First-principles data

At the ωB97M-V//r2SCAN+rVV10 level, the reaction [CHO2]* + HfCp(NMe2)3 → NMe2* + [CHO2]Hf(C5H5)(NMe2)2 (HfCp(NMe2)3 = (cyclopentadienyl)tris(dimethylamido)hafnium) at a full inhibitor layer of HCOOH (bound by HCOOH + OH* → CHO2* + H2O; 4.1 per nm²), less one molecule per cell, on amorphous SiO2 with 4.1×10¹⁴ OH/cm² (1.45 nm² cell) (remark: not checked against measurements; one patch of a glass that a learned potential made; the slab has a lower form) shows a ΔE_rxn (separated reactants → adsorbed products) of -1.03 eV.